Computed values

We ran r2SCAN+SOC on holes in Bi2ScAlO6 (P21/c) and found that its thermopower at 300 K for a doping level of 1e+18 cm⁻³ is 600 μV K⁻¹, its thermopower at 300 K for a doping level of 1e+19 cm⁻³ is 403 μV K⁻¹, its thermopower at 300 K for a doping level of 1e+20 cm⁻³ is 212 μV K⁻¹ and its thermopower at 300 K for a doping level of 1e+21 cm⁻³ is 72 μV K⁻¹. When hole transport in olivine-type Ca2GeS4 is calculated with HSE06+SOC, the thermopower at 300 K for a doping level of 1e+18 cm⁻³ is 626 μV K⁻¹, the thermopower at 300 K for a doping level of 1e+19 cm⁻³ is 431 μV K⁻¹, the thermopower at 300 K for a doping level of 1e+20 cm⁻³ is 251 μV K⁻¹ and the thermopower at 300 K for a doping level of 1e+21 cm⁻³ is 89 μV K⁻¹. When conduction electrons in Ba2Bi2O5 (No. 123) is calculated with r2SCAN+SOC (remark: The undoped crystal's own electrons and holes change the coefficient by 10 μV/K or more up to 10²⁰ per cm³ at 300 K, up to 10²⁰ at 600 K and up to 10²¹ at 900 K, and the second set's often at heavier doping and lower temperature too. Those values hang on the overlap, and on giving electrons and holes the same relaxation time. r2SCAN can close a real gap. HSE06 gives these bands no gap), the thermopower at 300 K for a doping level of 1e+18 cm⁻³ is -14 μV K⁻¹, the thermopower at 300 K for a doping level of 1e+19 cm⁻³ is -14 μV K⁻¹, the thermopower at 300 K for a doping level of 1e+20 cm⁻³ is -15 μV K⁻¹ and the thermopower at 300 K for a doping level of 1e+21 cm⁻³ is -18 μV K⁻¹. When hole transport in SrPt4P6 (No. 15) is calculated with r2SCAN+SOC (remark: The undoped crystal's own electrons and holes change the coefficient by 10 μV/K or more up to 10¹⁸ per cm³ at 600 K and up to 10¹⁹ at 900 K, and the second set's often at heavier doping and lower temperature too. Those values, of which some even have their sign reversed, hang on the gap, and on giving electrons and holes the same relaxation time. r2SCAN usually makes a gap too narrow. HSE06 gives these bands a gap of 0.84 eV), the thermopower at 300 K for a doping level of 1e+18 cm⁻³ is 568 μV K⁻¹, the thermopower at 300 K for a doping level of 1e+19 cm⁻³ is 371 μV K⁻¹, the thermopower at 300 K for a doping level of 1e+20 cm⁻³ is 184 μV K⁻¹ and the thermopower at 300 K for a doping level of 1e+21 cm⁻³ is 47 μV K⁻¹. We ran HSE06+SOC on holes in Sb2OSeS (C2/m) and found that its thermopower at 300 K for a doping level of 1e+18 cm⁻³ is 619 μV K⁻¹, its thermopower at 300 K for a doping level of 1e+19 cm⁻³ is 421 μV K⁻¹, its thermopower at 300 K for a doping level of 1e+20 cm⁻³ is 226 μV K⁻¹ and its thermopower at 300 K for a doping level of 1e+21 cm⁻³ is 59 μV K⁻¹. When electrons in LaPS (Pnma) is calculated with HSE06+SOC, the thermopower at 300 K for a doping level of 1e+18 cm⁻³ is -352 μV K⁻¹, the thermopower at 300 K for a doping level of 1e+19 cm⁻³ is -168 μV K⁻¹ and the thermopower at 300 K for a doping level of 1e+20 cm⁻³ is -44 μV K⁻¹. We ran r2SCAN+SOC on holes in SmN (Fm-3m) (remark: The undoped crystal's own electrons and holes change the coefficient by 10 μV/K or more up to 10¹⁹ per cm³ at 300 K, up to 10²⁰ at 600 K and up to 10²⁰ at 900 K, and the second set's often at heavier doping and lower temperature too. Those values, of which some even have their sign reversed, hang on the gap, and on giving electrons and holes the same relaxation time. r2SCAN usually makes a gap too narrow. In the DFT code and without spin-orbit coupling, HSE06 gives these bands a gap of 0.65 eV) and found that its thermopower at 300 K for a doping level of 1e+18 cm⁻³ is 59 μV K⁻¹, its thermopower at 300 K for a doping level of 1e+19 cm⁻³ is 299 μV K⁻¹, its thermopower at 300 K for a doping level of 1e+20 cm⁻³ is 158 μV K⁻¹ and its thermopower at 300 K for a doping level of 1e+21 cm⁻³ is 71 μV K⁻¹. When conduction electrons in AgZn2GaS4 (No. 121) is calculated with r2SCAN+SOC, the thermopower at 300 K for a doping level of 1e+18 cm⁻³ is -283 μV K⁻¹, the thermopower at 300 K for a doping level of 1e+19 cm⁻³ is -114 μV K⁻¹ and the thermopower at 300 K for a doping level of 1e+20 cm⁻³ is -30 μV K⁻¹. When electrons in GaAl2(PO4)3 (C2) is calculated with r2SCAN+SOC, the thermopower at 300 K for a doping level of 1e+18 cm⁻³ is -428 μV K⁻¹, the thermopower at 300 K for a doping level of 1e+19 cm⁻³ is -235 μV K⁻¹ and the thermopower at 300 K for a doping level of 1e+20 cm⁻³ is -81 μV K⁻¹. When conduction electrons in Sc3IrO6 (No. 148) is calculated with r2SCAN+SOC, the thermopower at 300 K for a doping level of 1e+18 cm⁻³ is -756 μV K⁻¹, the thermopower at 300 K for a doping level of 1e+19 cm⁻³ is -557 μV K⁻¹, the thermopower at 300 K for a doping level of 1e+20 cm⁻³ is -359 μV K⁻¹ and the thermopower at 300 K for a doping level of 1e+21 cm⁻³ is -164 μV K⁻¹. We ran HSE06+SOC on conduction electrons in La2MoO6 (No. 121) and found that its thermopower at 300 K for a doping level of 1e+18 cm⁻³ is -760 μV K⁻¹, its thermopower at 300 K for a doping level of 1e+19 cm⁻³ is -562 μV K⁻¹, its thermopower at 300 K for a doping level of 1e+20 cm⁻³ is -364 μV K⁻¹ and its thermopower at 300 K for a doping level of 1e+21 cm⁻³ is -173 μV K⁻¹. When electrons in Cu3NbTe3Se (R3m) is calculated with r2SCAN+SOC (remark: The undoped crystal's own electrons and holes change the coefficient by 10 μV/K or more up to 10¹⁸ per cm³ at 900 K, and the second set's often at heavier doping and lower temperature too. Those values hang on the gap, and on giving electrons and holes the same relaxation time. r2SCAN usually makes a gap too narrow. HSE06 gives these bands a gap of 1.40 eV), the thermopower at 300 K for a doping level of 1e+18 cm⁻³ is -602 μV K⁻¹, the thermopower at 300 K for a doping level of 1e+19 cm⁻³ is -405 μV K⁻¹, the thermopower at 300 K for a doping level of 1e+20 cm⁻³ is -214 μV K⁻¹ and the thermopower at 300 K for a doping level of 1e+21 cm⁻³ is -67 μV K⁻¹.